Simulation summary

PET-OMAD-S (machine-learned potential) predicts that tetragonal AuGaSiSe4 (I-4) has an elastic constant C44 of 27.25 GPa, a ν_VRH of 0.286, a longitudinal sound speed in the polycrystalline material of 3.306 km/s, a shear sound speed (polycrystalline) of 1.809 km/s and a Debye characteristic temperature from elastic data of 207.6 K. DFT-LDA predicts that tetragonal Ir4Pt (I4/m) has a DOS near EF (about ±0.4 eV) of 1.028 states/eV per atom.